Calculations on Cu$_{2}$ZrTe$_{2}$Se [C2/m, monoclinic] with Boltzmann equation in r2SCAN yield a coherence fraction κ$_{C}$/(κ$_{P}$ + κ$_{C}$) at room temperature from r2SCAN BTE calculations of 3.99 %, an anisotropy factor κ$_{lat}$(max)/κ$_{lat}$(min) at room temperature from the BTE with the r2SCAN meta-GGA of 2.55, a κ$_{lat}$ along the lowest-conductivity axis (T = 300 K, BTE, r²SCAN) of 1.42 W m⁻¹ K⁻¹, a mean relative phonon linewidth at room temperature (BTE, r2SCAN) of 2.40 % and a r2SCAN direction-averaged lattice thermal conductivity κ$_{L}$ at room temperature of 2.42 W m⁻¹ K⁻¹.